Relaxed structures from a DFT study of Sn on Ge's site next to a vacancy of Si in SiGe (F-43m); an ordered alloy

They can include metastable forms, forms that only their symmetry keeps from distorting, and reference structures, such as a clean host or a free molecule. Many lattices were held, and may come from another functional. Learned potentials proposed many of the starting structures, and made any amorphous part.

A supercell with the defect (107 Ge, 107 Si and 1 Sn atoms, charge +1, net moment 1 μB), relaxed in HSE06:
215
Lattice="-0.0001 0 -16.6403 16.6402 0 0.0001 0 -16.6402 0" pbc="T T T"
Ge 13.892 -13.842 -16.638
Ge 13.867 -8.32 -16.638
Ge 11.099 -5.547 -16.62
Ge 16.616 -5.523 -16.628
Ge 2.773 -2.773 -16.638
Ge 13.779 -2.688 -16.618
Ge -0.001 -0.006 -16.621
Si 6.962 -15.274 -15.277
Si 12.557 -15.333 -15.325
Si 4.178 -12.493 -15.258
Si 9.727 -12.508 -15.277
Si 6.946 -9.725 -15.258
Si 12.481 -9.709 -15.255
Si 9.788 -1.463 -15.327
Si 4.162 -1.388 -15.256
Si 1.392 -15.252 -15.249
Si 15.274 -12.46 -15.242
Si 1.402 -9.709 -15.248
Si 4.162 -6.948 -15.248
Si 9.705 -6.94 -15.248
Si 15.257 -6.939 -15.25
Si 1.391 -4.163 -15.25
Si 6.913 -4.18 -15.243
Si 12.496 -4.174 -15.23
Si 15.265 -1.403 -15.231
Ge 0.008 -13.866 -13.865
Ge 5.574 -13.883 -13.883
Ge 11.114 -13.936 -13.937
Ge 2.792 -11.103 -13.872
Ge 8.336 -11.121 -13.883
Ge 13.869 -11.091 -13.867
Ge 0.01 -8.327 -13.866
Ge 5.556 -8.339 -13.872
Ge 11.096 -8.326 -13.867
Ge 2.78 -5.556 -13.866
Ge 8.32 -5.555 -13.865
Ge 5.545 -2.776 -13.867
Ge 11.102 -2.808 -13.852
Ge 2.778 -0.003 -13.868
Ge 8.39 -0.021 -13.938
Ge 13.901 -0.009 -13.851
Ge 13.883 -5.568 -13.848
Ge 0.02 -2.79 -13.849
Si 4.178 -15.259 -12.494
Si 9.729 -15.276 -12.506
Si 15.273 -15.249 -12.463
Si 1.402 -12.482 -12.479
Si 6.944 -12.491 -12.493
Si 12.49 -12.516 -12.516
Si 4.165 -9.712 -12.48
Si 9.712 -9.725 -12.493
Si 15.257 -9.706 -12.475
Si 1.387 -6.934 -12.475
Si 6.935 -6.948 -12.479
Si 12.482 -6.948 -12.47
Si 4.16 -4.163 -12.475
Si 9.703 -4.18 -12.463
Si 15.259 -4.166 -12.47
Si 1.401 -1.388 -12.471
Si 6.97 -1.396 -12.516
Si 12.49 -1.397 -12.483
Ge 2.79 -13.875 -11.102
Ge 8.334 -13.881 -11.121
Ge 13.87 -13.87 -11.095
Ge 0.008 -11.097 -11.096
Ge 5.556 -11.103 -11.107
Ge 11.098 -11.117 -11.119
Ge 2.777 -8.323 -11.095
Ge 8.328 -8.337 -11.102
Ge 13.875 -8.325 -11.079
Ge 5.55 -5.554 -11.096
Ge 11.101 -5.561 -11.085
Ge 0.003 -5.55 -11.078
Ge 2.778 -2.781 -11.08
Ge 8.323 -2.777 -11.095
Ge 13.871 -2.777 -11.09
Ge 0.015 -0.007 -11.085
Ge 5.57 -0.005 -11.119
Ge 11.106 -0.012 -11.1
Si 1.393 -15.251 -9.708
Si 6.941 -15.256 -9.727
Si 12.481 -15.256 -9.71
Si 4.163 -12.479 -9.713
Si 9.709 -12.488 -9.727
Si 15.254 -12.477 -9.706
Si 1.387 -9.706 -9.704
Si 6.932 -9.71 -9.713
Si 12.477 -9.713 -9.709
Si 4.159 -6.934 -9.704
Si 9.704 -6.939 -9.708
Si 15.25 -6.929 -9.691
Si 1.382 -4.157 -9.691
Si 6.931 -4.16 -9.706
Si 12.481 -4.162 -9.703
Si 4.166 -1.383 -9.709
Si 9.709 -1.388 -9.71
Si 15.255 -1.388 -9.703
Ge 8.318 -16.638 -8.335
Ge 0.003 -13.865 -8.324
Ge 5.55 -13.871 -8.341
Ge 11.092 -13.865 -8.335
Ge 2.775 -11.095 -8.323
Ge 8.324 -11.097 -8.341
Ge 13.871 -11.089 -8.319
Ge 0.001 -8.317 -8.316
Ge 5.547 -8.322 -8.323
Ge 11.094 -8.304 -8.315
Ge 8.319 -5.55 -8.324
Ge 2.771 -5.548 -8.316
Ge 13.865 -5.535 -8.302
Ge 5.542 -2.777 -8.319
Ge 11.094 -2.771 -8.322
Ge 16.629 -2.771 -8.302
Ge 2.756 -0.001 -8.314
Ge 13.865 -0.001 -8.322
Si 6.929 -12.476 -6.951
Si 15.25 -15.255 -6.934
Si 4.153 -15.25 -6.948
Si 9.697 -15.244 -6.949
Si 1.383 -12.477 -6.931
Si 12.47 -12.475 -6.941
Si 4.157 -9.704 -6.932
Si 9.703 -9.7 -6.949
Si 15.247 -9.694 -6.927
Si 1.38 -6.927 -6.923
Si 6.93 -6.93 -6.931
Si 12.48 -6.909 -6.91
Si 4.147 -4.153 -6.927
Si 9.708 -4.157 -6.935
Si 15.243 -4.149 -6.91
Si 1.362 -1.386 -6.909
Si 6.929 -1.377 -6.941
Si 12.472 -1.379 -6.931
Ge 11.081 -16.627 -5.559
Ge 2.773 -13.865 -5.553
Ge 8.312 -13.859 -5.563
Ge 13.878 -13.853 -5.564
Ge 5.545 -11.093 -5.555
Ge 11.094 -11.076 -5.563
Ge 8.318 -8.32 -5.554
Ge 8.307 -2.786 -5.564
Ge 5.529 0 -5.563
Ge 16.603 -16.631 -5.511
Ge 0 -11.079 -5.548
Ge 2.77 -8.317 -5.546
Ge 13.864 -8.302 -5.533
Ge 5.531 -5.546 -5.549
Ge 11.084 -5.51 -5.513
Ge 16.629 -5.536 -5.532
Ge 2.755 -2.77 -5.533
Ge 13.849 -2.755 -5.526
Si 1.386 -15.257 -4.158
Si 6.906 -15.24 -4.187
Si 12.458 -15.227 -4.172
Si 4.155 -12.475 -4.161
Si 9.692 -12.452 -4.188
Si 15.249 -12.473 -4.16
Si 1.378 -9.693 -4.152
Si 6.928 -9.702 -4.161
Si 12.479 -9.702 -4.162
Si 4.146 -6.924 -4.152
Si 9.71 -6.934 -4.158
Si 6.926 -4.156 -4.16
Si 4.155 -1.386 -4.161
Si 9.682 -1.364 -4.171
Si 15.241 -6.911 -4.145
Si 1.364 -4.147 -4.145
Si 12.472 -4.09 -4.086
Si 15.181 -1.377 -4.084
Ge 8.287 -16.623 -2.808
Ge 0 -13.865 -2.793
Ge 5.541 -13.864 -2.779
Ge 11.076 -13.833 -2.809
Ge 2.767 -11.089 -2.779
Ge 8.316 -11.087 -2.779
Ge 13.865 -11.087 -2.773
Ge 5.542 -8.313 -2.78
Ge 11.095 -8.32 -2.77
Ge 16.63 -8.3 -2.767
Ge 2.753 -5.536 -2.767
Ge 8.319 -5.548 -2.793
Ge 5.54 -2.771 -2.773
Ge 2.772 -0.002 -2.77
Ge 13.769 -16.593 -2.702
Ge 13.855 -5.523 -2.747
Ge 16.616 -2.762 -2.748
Ge 11.044 -2.681 -2.705
Si 9.772 -15.318 -1.464
Si 4.162 -15.255 -1.389
Si 15.254 -15.248 -1.362
Si 1.386 -12.482 -1.381
Si 6.966 -12.512 -1.398
Si 12.481 -12.483 -1.395
Si 4.169 -9.715 -1.383
Si 9.708 -9.709 -1.389
Si 15.253 -9.702 -1.386
Si 1.371 -6.918 -1.377
Si 6.936 -6.932 -1.381
Si 12.475 -6.931 -1.378
Si 4.155 -4.16 -1.386
Si 9.701 -4.161 -1.361
Si 15.198 -4.105 -1.352
Si 1.384 -1.382 -1.378
Si 6.937 -1.387 -1.396
Sn 11.541 -0.444 -0.492
Ge 2.777 -13.871 -0.001
Ge 8.381 -13.927 -0.028
Ge 0.013 -11.08 -0.004
Ge 5.571 -11.118 -0.006
Ge 11.102 -11.096 -0.009
Ge 2.773 -8.32 -0.002
Ge 8.324 -8.324 -0.001
Ge 5.533 -5.559 -0.005
Ge 8.296 -2.798 0.001
Ge 5.55 -0.008 -0.01
